Computed values

Li3CN5 (Cmcm)
functional: r2SCAN meta-GGA
net magnetic moment: 0.00 μB/atom

NbRhBe (P-62m)
functional: r2SCAN meta-GGA
net magnetic moment: 0.00 μB/atom